[PBEsol] Bi2TlS4Cl (space group C2/m), at 1.5 gigapascals: cell volume per atom = 23 Å³/atom
[LDA] Li4CdN2 (space group C2/m), under biaxial strain of -2.4% in the (0001) plane: directional harmonic mean hole mass ⟨1/mh*⟩⁻¹ = 1.165 m_e, strain energy Es = 6.412 meV atom⁻¹, average in-plane stress (tensile positive) = -4.229 GPa
[HSE03] Y2W (space group I4/mmm): lowest q = 0 optical phonon frequency ν_opt (minus sign if imaginary) = 99.64 cm^-1
[HSE06+D3] Ga4Al4Te3SeS4 (space group P3m1), [11-20] axis strained uniaxially by -1.5%: cell volume per atom = 26 Å³/atom